Simulation summary

| Crystal | Symmetry | System | Method | Remark | Result |
|---|---|---|---|---|---|
| La3CuS5 | P63cm | - | hybrid DFT (HSE06) | - | calculated smallest valence-to-conduction band separation at the same k-point 2.59 eV; calculated SOC-corrected band gap 2.46 eV |
| Ga1 Lu1 O1 | R-3m | - | DFT (r2SCAN) | - | ΔHf -2.22 eV/atom |
| Al1 Ge1 Mn4 Sn1 | Cm | - | DFT (r2SCAN) | - | average volume per atom 15.9 Å^3/atom |
| Au1 Cs1 Pb2 Rb2 Sn2 | Pmmn | (120) facet | r²SCAN+rVV10 | perhaps lowered by a distortion | γ_surf 0.35 J/m^2 |
| Cs9 In5 O26 Si7 | P1 | - | r²SCANh | - | net magnetic moment μ 0.00 μB per atom |
| Hf5 N5 Ti1 | C2/m | (101) facet | DFT (r2SCAN) | - | γ_surf 1.68 J/m^2 |
| SrTiIrO6 | P312 | - | DFT (r2SCAN) | - | B0 104 GPa |
| P6 Si7 Zn3 | I-43m | - | LAK | - | rigidity modulus 66 GPa; modulus of elasticity in tension 161 GPa |